With LDA on r2SCAN+rVV10 geometries, we obtain for a free-standing (101) film of 6 cation layers cut from anatase (I41/amd) TiO2 (2×1 cell, bare, doped with 1 Ta for Ti and 1 N for O per 39 Å² cell, dopants in the second cation layer) (remark: the same calculation in r2SCAN+rVV10 missed its lab check) a segregation energy from the film's middle (negative if favorable) of -0.107 eV per Ta.